Simulation summary

Crystal & Case & Theory & Remark & Stable charge state for EF from EV to EC in GaN [e] \\
\hline
Al substituting for Ga near the pseudomorphic Al0.25Ga0.75N/GaN(0001) interface & GaN (0001) Ga-face against Al0.25Ga0.75N, interface 1, 1.0 Å into GaN, site bonded to 4 N & HISS & one site in one model; shallow levels aren't counted & 0.00 \\